{"compound": "gas-phase reaction Ag(NMe2) → AgH + MeN=CH2", "method": "ωB97M(2)//PBE0-D3(BJ)", "remark": "not checked against measurements", "ΔrH(298 K) [kJ mol⁻¹]": 36.2}
{"compound": "SiHF3* → SiF3* + H* on Si/Ti-terminated Ti5Si3(0001)", "method": "harmonic transition-state theory on r2SCAN+rVV10//rev-vdW-DF2", "remark": "the same calculation in rev-vdW-DF2 missed its lab check on barriers; run without spin, with rev-vdW-DF2's change with spin added; the program warned about an electronic state; the barrier may be too low, as DFT didn't follow the whole path; it probably has a faster way to split", "base-10 logarithm of the forward reaction rate constant in s⁻¹ at 200 °C": 9.4, "base-10 logarithm of the forward reaction rate constant in s⁻¹ at 300 °C": 10.1, "base-10 logarithm of the forward reaction rate constant in s⁻¹ at 400 °C": 10.6, "base-10 logarithm of the per-site reverse rate constant in s⁻¹ at 300 °C and unit coverages": 0.3, "log10 of the reaction probability per gas-surface collision at 300 °C": 0.0}
{"compound": "bare Co(0001)", "system": "reaction AcOH → C2H3O2* + H* (by C-H scission; AcOH = acetic acid), 0.84 nm² cell", "method": "rev-vdW-DF2//r2SCAN+rVV10", "remark": "r2SCAN+rVV10 missed its lab check on barriers", "activation barrier from the adsorbed state [eV]": 0.87, "apparent barrier (transition state vs. separated reactants) [eV]": 0.15}
{"compound": "overlayer of SiH3 on Si-terminated NbSi2(10-12)", "system": "in-plane cell area 1.53 nm²", "method": "optB88-vdW//rev-vdW-DF2", "remark": "not checked against measurements; the surface itself rearranges; at best metastable in rev-vdW-DF2", "adsorbate formation energy averaged over the layer, 8.5 nm⁻², with chemical potentials set by SiH4(g) and H2(g) [eV]": -0.33}
{"compound": "ordered Hf0.5Zr0.5O2", "space_group": "Pc, No. 7", "system": "Co_Hf center, net spin moment: 2 μB for charge +1, 3 μB for charge 0, metastable defect configuration for charge 0", "method": "DD-r2SCAN", "remark": "the same atoms are lower as another defect; the host also self-traps holes; such values missed their lab check", "vertical photoionization energy for hole emission from charge state +1 [eV]": 2.36}
{"compound": "Al(CH3)3* fragmentation step giving Al(CH3)2* + CH3* on a NiAl(110) slab with an Al/Ni mixed termination", "method": "RPBE//rev-vdW-DF2", "remark": "this method puts whole depositions too far uphill", "reaction energy at infinite separation of the adsorbed species [eV]": -0.08}
{"compound": "α-cristobalite SiO2(101) with 4.9 single silanols per nm²", "system": "band of the C-H stretch of CH bonded to two C and Ru (4 modes per cell) at the reacting site after the step O-H* + Ru(EtCp)(dmpd) → O-Ru(EtCp)* + Hdmpd (dmpd = 2,4-dimethylpentadienyl), 1.6 nm² cell", "method": "DFT (PBEsol)", "remark": "not checked against measurements; the product may have lower forms; rough, from few k-points", "infrared band strength per cell, summed over the two in-plane axes [km/mol]": 8.9}
{"compound": "gaseous RhCl(CO)2", "system": "name: dicarbonylchlororhodium", "method": "ωB97X-D3(BJ)", "Hirshfeld charge of the rhodium atom [e]": 0.30, "Hirshfeld charge of the chlorine atom [e]": -0.32, "lowest sum of C and O Hirshfeld charges within one carbonyl ligand [e]": -0.01, "most positive stockholder (Hirshfeld) charge on a single carbon monoxide ligand [e]": 0.03}
{"compound": "gas-phase reaction Ga(OMe)3 + NH3 → Ga(NH2)(OMe)2 + MeOH", "method": "transition-state theory on ωB97M-V//PBE0-D3(BJ)", "remark": "not checked against measurements; the saddle lies below the separated products; the reactants first form a complex; the barrier from the reactants' complex may be much higher", "log10 of the rate per molecule in s⁻¹ at a co-reactant partial pressure of 100 Pa and 200 °C": 4.7, "log10 of the rate per molecule in s⁻¹ at a co-reactant partial pressure of 100 Pa and 300 °C": 4.3, "log10 of the rate per molecule in s⁻¹ at a co-reactant partial pressure of 100 Pa and 400 °C": 4.1}
{"compound": "gas-phase dissociative electron attachment e⁻ + NiF(dmamp) → NiF + dmamp⁻", "system": "dmamp: 1-dimethylamino-2-methyl-2-propoxo", "method": "r2SCAN-D4//ωB97X-D3(BJ)", "remark": "not checked against measurements; an electronic state is unsure", "minimum energy thermochemically required for the reaction at 0 K [eV]": 2.99}
{"compound": "β-Si3N4(0001) surface with 6.0 NH2 and 6.0 NH groups per nm²", "system": "etch step (*N)2SiF2 + H(g) → (*N)SiF2• + *NH (H• breaking the Si-N back bond, from the N side; once the site has reacted with 1 HF; the site also has a dative bond to *NH2), surface area of 1.50 nm² per cell", "method": "transition-state theory on rev-vdW-DF2//r2SCAN+rVV10", "remark": "r2SCAN+rVV10 missed its lab check on barriers; semilocal DFT tends to lower or remove radicals' barriers", "log10 r (r in s⁻¹ per free site) from the gas phase at 1 Torr, 25 °C": -0.5, "log10 r (r in s⁻¹ per free site) from the gas phase at 1 Torr, 250 °C": 1.8, "log10 r (r in s⁻¹ per free site) from the gas phase at 1 Torr, 600 °C": 2.9}
{"compound": "Ca-doped BaTiO3 perovskite (2 Ca replacing Ba per 8 f.u.)", "system": "stress-free crystal modeled by one SQS with P4mm symmetry, pseudocubic lattice constants a ≤ b ≤ c", "method": "DFT-LDA", "remark": "not checked against measurements; the perovskite cell's tilts and polarity may come from its cation order", "mean metal–anion–metal bridging angle between octahedra [deg]": 173.3}